First-principles data

formula & space group & system & measured & functional & remark & result \\
\hline
zinc blende Al0.75Sc0.25N with Mg on 18.8% of the cation sites and compensating vacancies on 6.25% of the N sites & - & stress-free, one quasi-random Al27Sc12Mg9N45 cell & - & HSE06 on r2SCAN+rVV10 geometries & this method missed its lab check & calculated band gap (counting any defect levels) 2.03 eV \\
brookite TiO2 with 4 Y for Ti and 2 O vacancies in 8 formula units & - & lowest-energy configuration found, relaxed to zero stress, space group P21/c & - & HSE06 on r2SCAN+rVV10 geometries & not checked against measurements; the brookite cell is probably only metastable; the brookite cell is partly reconstructed; the brookite cell's phonons weren't tested & calculated band gap 3.98 eV \\
ZrO$_{2}$:Sc (Pca2₁, 6.25% cation-site substitution, 1.56% of O sites vacant for charge balance) & - & epitaxially strained to the (111) plane of the polar phase at 0% biaxial strain, in its own lowest-energy orientation, single Zr$_{30}$Sc$_{2}$O$_{63}$ SQS & - & HSE06 on r2SCAN+rVV10 geometries & not checked against measurements & calculated band gap (counting any defect levels) 4.93 eV \\
Gd-doped, O-deficient tetragonal ZrO$_{2}$ (P42/nmc) with Gd on 12.5% of cation sites and compensating vacancies on 3.12% of O sites & - & epitaxially strained to the (111) plane of the polar phase at 0% biaxial strain, in its own lowest-energy orientation, single Zr$_{28}$Gd$_{4}$O$_{62}$ SQS & - & r2SCAN+rVV10 & not checked against measurements; the tetragonal cell is distorted, and is tetragonal only on average; 4f levels left out & calculated band gap (counting any defect levels) 4.35 eV \\
Ge-doped polar orthorhombic ZrO$_{2}$ (Pca2₁) with Ge on 6.25% of cation sites & - & epitaxially strained to the (111) plane of the polar phase at -2% biaxial strain, in its own lowest-energy orientation, single Zr$_{30}$Ge$_{2}$O$_{64}$ SQS & - & PBEsol & not checked against measurements & calculated band gap (counting any defect levels) 3.67 eV \\
rhombohedral barium titanate & - & - & BaTiO3 (perovskite, P4mm): band gap = 3.22 eV & HSE06 on r2SCAN+rVV10 geometries & - & calculated band gap 3.87 eV \\
Hf$_{0.5}$Zr$_{0.5}$O$_{2}$:La (Pca2₁, 6.25% cation-site substitution, 1.56% of O sites vacant for charge balance) & - & (111) film, -2% epitaxial strain, one Hf$_{15}$Zr$_{15}$La$_{2}$O$_{63}$ SQS supercell & - & HSE06 on r2SCAN+rVV10 geometries & not checked against measurements & calculated band gap (counting any defect levels) 5.09 eV \\
polar orthorhombic (Pca21) Hf0.5Zr0.5O2 with Gd on 12.5% of the cation sites, Ge on 6.25% of the cation sites and compensating vacancies on 3.12% of the O sites & - & stress-free, one quasi-random Hf13Zr13Gd4Ge2O62 cell & - & HSE06 & not checked against measurements; 4f levels left out & calculated band gap (counting any defect levels) 5.31 eV \\
P42/nmc tetragonal HfO$_{2}$:N (3.12% of anion sites) with charge-compensating V_O (1.56% of O sites) & - & no applied stress or strain, modeled with a Hf$_{32}$O$_{61}$N$_{2}$ cell & - & HSE06 on r2SCAN+rVV10 geometries & not checked against measurements; the tetragonal cell is distorted, and is tetragonal only on average & calculated band gap (counting any defect levels) 5.40 eV \\
Hf$_{0.5}$Zr$_{0.5}$O$_{2}$:Ge (6.25 cat%) in the monoclinic P21/c phase & - & epitaxially strained to the (111) plane of the polar phase at 0% biaxial strain, in its own lowest-energy orientation, single Hf$_{15}$Zr$_{15}$Ge$_{2}$O$_{64}$ SQS & - & r2SCAN & not checked against measurements; the monoclinic phase is strongly distorted & calculated band gap (counting any defect levels) 4.46 eV \\
Hf$_{0.25}$Zr$_{0.75}$O$_{2}$:Y (Pca2₁, 12.5% cation-site substitution, 3.12% of O sites vacant for charge balance) & - & unstressed, disorder represented by a single Zr$_{21}$Hf$_{7}$Y$_{4}$O$_{62}$ quasirandom cell & - & r2SCAN & not checked against measurements; a more distorted form of the stress-free polar phase is lower & calculated band gap (counting any defect levels) 4.12 eV \\
O-deficient, Ca-doped monoclinic ZrO$_{2}$ (P21/c), 3.12% of cation sites holding Ca and 1.56% of O sites empty for charge neutrality & - & epitaxially strained to the (111) plane of the polar phase at +2% biaxial strain, in its own lowest-energy orientation, single Zr$_{31}$CaO$_{63}$ SQS & - & r2SCAN & not checked against measurements & calculated band gap (counting any defect levels) 4.09 eV \\
Sn-doped polar orthorhombic HfO$_{2}$ (Pca2₁) with Sn on 12.5% of cation sites & - & no applied stress, one quasirandom Hf$_{28}$Sn$_{4}$O$_{64}$ supercell, single-domain homogeneous reversal, Pbcm-mediated, O crossing from one side of the cation planes to the other & - & HSE06 on r2SCAN+rVV10 geometries & - & calculated band gap (at the transition state) 5.36 eV \\
Ge-doped polar orthorhombic Hf$_{0.5}$Zr$_{0.5}$O$_{2}$ (Pca2₁) with Ge on 9.38% of cation sites & - & unstressed, disorder represented by a single Zr$_{15}$Hf$_{14}$Ge$_{3}$O$_{64}$ quasirandom cell & - & HSE06 & not checked against measurements; the polar phase is strongly distorted & calculated band gap (counting any defect levels) 5.74 eV \\
palladium diphosphide (PdP$_{2}$) & C2/c & - & band gap = 0.65 eV & optB88-vdW//rev-vdW-DF2 & on a k-mesh that can miss the band edges & calculated band gap 0.44 eV \\
O-deficient, La-doped monoclinic Hf$_{0.5}$Zr$_{0.5}$O$_{2}$ (P21/c), 12.5% of cation sites holding La and 3.12% of O sites empty for charge neutrality & - & epitaxially strained to the (001) plane of the polar phase at -2% biaxial strain, in its own lowest-energy orientation, single Hf$_{14}$Zr$_{14}$La$_{4}$O$_{62}$ SQS & - & HSE06 on r2SCAN+rVV10 geometries & not checked against measurements & calculated band gap (counting any defect levels) 5.28 eV \\
O-deficient, Y-doped monoclinic HfO$_{2}$ (P21/c), 6.25% of cation sites holding Y and 1.56% of O sites empty for charge neutrality & - & epitaxially strained to the (001) plane of the polar phase at +3% biaxial strain, in its own lowest-energy orientation, single Hf$_{30}$Y$_{2}$O$_{63}$ SQS & - & HSE06 on r2SCAN+rVV10 geometries & not checked against measurements & calculated band gap (counting any defect levels) 5.12 eV \\
monoclinic ZrO$_{2}$ (space group P21/c) in which strontium substitutes for 6.25% of the cations, filling one by one consecutive cation layers normal to b of the polar phase, and 3.12% of the oxygen sites are left empty to compensate & - & no applied stress or strain, modeled with a Zr$_{30}$Sr$_{2}$O$_{62}$ cell & - & HSE06 on r2SCAN+rVV10 geometries & not checked against measurements & calculated band gap (counting any defect levels) 5.07 eV \\
polar orthorhombic (Pca21) HfO2 with Ba on 3.12% of the cation sites and compensating vacancies on 1.56% of the O sites & - & (111) film at -2% biaxial strain, one quasi-random Hf31BaO63 cell, uniform polarization reversal through the tetragonal structure & - & HSE06 on r2SCAN+rVV10 geometries & the tetragonal structure is no minimum here, so the path may pass by others & calculated band gap (at the transition state) 5.24 eV \\
HfO$_{2}$ in the centrosymmetric orthorhombic Pbcn structure with gadolinium substituting for 3.12% of the cations and fluorine for 1.56% of the anions & - & unstressed, disorder represented by a single Hf$_{31}$GdO$_{63}$F quasirandom cell & - & HSE06 on r2SCAN+rVV10 geometries & not checked against measurements; 4f levels left out & calculated band gap (counting any defect levels) 6.57 eV \\
HfO$_{2}$:Ni (Pca2₁, 9.38% cation-site substitution, 4.69% of O sites vacant for charge balance) & - & unstressed, disorder represented by a single Hf$_{29}$Ni$_{3}$O$_{61}$ quasirandom cell & - & HSE06 on r2SCAN+rVV10 geometries & not checked against measurements & calculated band gap (counting any defect levels) 3.99 eV \\
layered-hexagonal ZnO with zero layer buckling imposed & - & σ$_{ij}$ = 0 for all components & - & r2SCAN+rVV10 & the same calculation in HSE06 missed its lab check & calculated band gap 1.45 eV \\
scandium-doped wurtzite AlN (50% of cation sites) with dopants only in alternate basal planes & - & no applied stress or strain, modeled with an Al$_{24}$Sc$_{24}$N$_{48}$ cell & - & r2SCAN+rVV10 & the same calculation in HSE06 missed its lab check & calculated band gap (counting any defect levels) 3.61 eV \\
wurtzite AlN alloyed with Yb at 25% of the cation sites & - & unstressed, disorder represented by a single Al$_{36}$Yb$_{12}$N$_{48}$ quasirandom cell & - & LDA & the same calculation in HSE06 missed its lab check; 4f levels left out & calculated band gap (counting any defect levels) 3.21 eV \\
layered hexagonal (held flat) Zn0.67Mg0.33O with Ti on 2.08% of the cation sites and compensating vacancies on 2.08% of the cation sites & - & stress-free, one quasi-random Zn30Mg16TiO48 cell & - & r2SCAN+rVV10 & the same calculation in HSE06 missed its lab check & calculated band gap (counting any defect levels) 1.90 eV \\
monoclinic (P21/c) ZrO2 with Bi on 18.8% of the cation sites and compensating vacancies on 4.69% of the O sites & - & stress-free, one quasi-random Zr26Bi6O61 cell & - & HSE06 on r2SCAN+rVV10 geometries & not checked against measurements & calculated band gap (counting any defect levels) 3.20 eV \\
nonpolar layered hexagonal AlN in which the layers are held flat and indium substitutes for 25% of the cations by filling neighboring basal layers in sequence & - & no applied stress or strain, modeled with an Al$_{36}$In$_{12}$N$_{48}$ cell & - & LDA & the same calculation in HSE06 missed its lab check & calculated band gap (counting any defect levels) 2.41 eV \\
wurtzite GaN alloyed with Sc at 50% of the cation sites & - & (0001) film, -3% biaxial strain, Ga$_{24}$Sc$_{24}$N$_{48}$ SQS cell, homogeneous polarization switching via the h-BN-like structure & - & HSE06 on r2SCAN+rVV10 geometries & - & calculated band gap (at the transition state) 2.82 eV \\
Ta,N-codoped t-ZrO$_{2}$ (P42/nmc) with 3.12% Ta on the cation sublattice and 1.56% N on the anion sublattice & - & unstressed, disorder represented by a single Zr$_{31}$TaO$_{63}$N quasirandom cell & - & HSE06 on r2SCAN+rVV10 geometries & not checked against measurements & calculated band gap (counting any defect levels) 5.10 eV \\
180° domain wall on the (10-10) plane in wurtzite BN & - & zigzag IDB* & - & HSE06 on r2SCAN+rVV10 geometries & not checked against measurements; small changes of the gap are unreliable & calculated band gap (of a single domain, on the supercell's k-mesh) 6.71 eV; calculated band gap (with the walls, on the supercell's k-mesh) 6.65 eV; valence band edge relative to a single domain's 0.00 eV; conduction band edge relative to a single domain's -0.06 eV \\
wurtzite Al$_{0.75}$Sc$_{0.25}$N alloyed with La at 4.17% of the cation sites & - & unstressed, disorder represented by a single Al$_{34}$Sc$_{12}$La$_{2}$N$_{48}$ quasirandom cell & - & LDA & the same calculation in HSE06 missed its lab check & calculated band gap (counting any defect levels) 2.90 eV \\
anatase polymorph of TiO$_{2}$ with 1 Pb and 2 Ta incorporated substitutionally at Ti sites for every 8 formula units & - & lowest-energy configuration found, zero stress, space group P2 & - & HSE06 on r2SCAN+rVV10 geometries & not checked against measurements & calculated band gap 2.80 eV \\